Computed values

HSE06 predicts that a Hᵢ center in CdZn₃S₄ (#215) has an ε(+1/-1) − E_v of 2.25 eV and an E_c − ε(+1/-1) of 0.69 eV.
r2SCAN predicts that dilute-limit Mn incorporation in NbNiP (#62) (remark: it replaces Nb) has an enthalpy of solution at saturation of 0.30 eV, a ΔV on adding the solute of -1.8 Å³ per solute atom and a μ_solute of 3.6 μB.